First-principles data

At the r²SCAN+SOC level, LaRhSn (#189) shows a DOS within ~0.2 eV of EF of 0.697 states/eV per atom. At the DFT-PBEsol level, a (001) film of Fe4Al3 (about 10 Å thick ({100} on the underlying cubic axes)) shows a DOS within ~0.2 eV of EF of 0.741 states/eV per atom, a spin polarisation near the Fermi level of -26.53 % and a maximum spin magnetic moment on a single atom of 2.047 μB. According to r²SCAN+SOC, a (110)-oriented Bi4Sc5Sn surface (#87) (19.8 Å film) has a DOS within ~0.2 eV of EF of 0.349 states/eV per atom. According to DFT-PBEsol, a thin (100)-oriented layer of AuBaSn (about 10 Å thick (on the ordered crystal's own axes), with Sb for the outermost Sn) has a DOS within ~0.2 eV of EF of 0.478 states/eV per atom. At the rev-vdW-DF2 level, a (100)-oriented BiInS2 surface (#11) (12.5 Å film) shows a DOS within ~0.2 eV of EF of 0.139 states/eV per atom. At the vdW-DF3-opt2 level, a (110)-oriented GaGe2Ir surface (#63) (7.1 Å film) shows a DOS within ~0.2 eV of EF of 0.427 states/eV per atom. At the MS1 level, a (110)-oriented CrPt5 surface (#123) (5.7 Å film) shows a DOS within ~0.2 eV of EF of 1.158 states/eV per atom, a spin polarisation near the Fermi level of 15.80 % and a maximum spin magnetic moment on a single atom of 3.193 μB. At the DFT (LDA) level, ZrSnS2Se2 (C2/m) shows a DOS within ~0.2 eV of EF of 0.256 states/eV per atom. At the HLE17 level, TiAgAl2 (I-4m2) shows a DOS within ~0.2 eV of EF of 0.891 states/eV per atom and an avg. Fermi velocity vF of 3.252 10⁵ m/s. According to DFT-r2SCAN, Al5Si (#189) has a DOS within ~0.2 eV of EF of 0.417 states/eV per atom. At the AM05 level, the (110) surface of YRhSb (F-43m) (6.9 Å film) shows a DOS within ~0.2 eV of EF of 0.844 states/eV per atom. At the rev-vdW-DF2 level, a (010)-oriented LaMg2Pt surface (#63) (15.5 Å film) shows a DOS within ~0.2 eV of EF of 0.604 states/eV per atom. According to DFT-r2SCAN, a (100)-oriented Au2In surface (#36) (6.6 Å film) (remark: doubtful: the cells may differ in a second way, such as a distortion that only some of them made, so their differences needn't come from the stated change) has a DOS within ~0.2 eV of EF of 0.359 states/eV per atom. At the DFT-r2SCAN level, a (101) slab of YB4 (yttrium tetraboride) (#127) (6.9 Å film) shows a DOS within ~0.2 eV of EF of 0.159 states/eV per atom. According to WC, θ-CuGa2 has a DOS within ~0.2 eV of EF of 0.256 states/eV per atom and an avg. Fermi velocity vF of 11.23 10⁵ m/s. According to DFT-PBEsol, the (100) surface of Ti4Nb2CN5 (C2/m) (13.6 Å film) has a DOS within ~0.2 eV of EF of 0.420 states/eV per atom. At the DFT-PBEsol level, a (11-20)-oriented Co2MoRh surface (#156) (6.6 Å film) shows a DOS within ~0.2 eV of EF of 1.319 states/eV per atom, a spin polarisation near the Fermi level of -33.31 % and a maximum spin magnetic moment on a single atom of 1.918 μB. According to DFT-r2SCAN, Ga4RhSc5 (#123) (remark: doubtful) has a DOS within ~0.2 eV of EF of 0.414 states/eV per atom. According to DFT-PBEsol, a (10-10)-oriented PdSnU surface (#194) (8.5 Å film) has a DOS within ~0.2 eV of EF of 1.640 states/eV per atom, a spin polarisation near the Fermi level of 63.00 % and a maximum spin magnetic moment on a single atom of 2.168 μB. At the DFT (LDA) level, a (110)-oriented FO4Rb3 surface (#139) (11.4 Å film) shows a DOS within ~0.2 eV of EF of 1.326 states/eV per atom. According to HSEsol, GeNi3Si2Ti3 (#189) has a DOS within ~0.2 eV of EF of 0.370 states/eV per atom. According to r²SCAN+SOC, the (11-20) surface of RuB (P-6m2) (8.5 Å film) has a DOS within ~0.2 eV of EF of 0.416 states/eV per atom. At the DFT (LDA) level, AuF2 (gold difluoride) (#64) shows a DOS within ~0.2 eV of EF of 0.484 states/eV per atom. At the DFT-PBEsol level, a (110)-oriented Nb2RuTa2 surface (#139) (6.8 Å film) shows a DOS within ~0.2 eV of EF of 0.929 states/eV per atom. At the HSEsol level, the (10-10) surface of Bi2SbTe (R-3m) (8.0 Å film) (remark: doubtful) shows a DOS within ~0.2 eV of EF of 0.375 states/eV per atom. At the DFT-PBEsol level, a (110)-oriented Br2Cs2I4Nb surface (#12) (13.6 Å film) shows a DOS within ~0.2 eV of EF of 1.077 states/eV per atom. At the vdW-DF3-opt2 level, a (11-20)-oriented CuMg6Pd2 surface (#164) (9.1 Å film) (remark: doubtful) shows a DOS within ~0.2 eV of EF of 0.392 states/eV per atom. At the TM level, a (010)-oriented RhSnY2 surface (#11) (5.8 Å film) shows a DOS within ~0.2 eV of EF of 0.640 states/eV per atom. According to DFT (LDA), a (110)-oriented AuCaSnY surface (#216) (10.3 Å film) (remark: doubtful) has a DOS within ~0.2 eV of EF of 0.303 states/eV per atom. At the DFT-HSE06 level, a thin (010)-oriented layer of Bi7La3 (about 13 Å thick, with Sn for the outermost Bi) (remark: doubtful) shows a DOS within ~0.2 eV of EF of 0.582 states/eV per atom. At the HISS level, a (010)-oriented GeNiPt5Si2 surface (#38) (17.3 Å film) shows a DOS within ~0.2 eV of EF of 0.140 states/eV per atom. At the DFT-HSE06 level, the (010) surface of Ni3Cu (C2/m) (7.4 Å film) (remark: doubtful: the run may have ended in a false, metastable or unconverged electronic or spin state) shows a DOS within ~0.2 eV of EF of 0.208 states/eV per atom, a spin polarisation near the Fermi level of 25.66 % and a maximum spin magnetic moment on a single atom of 1.195 μB.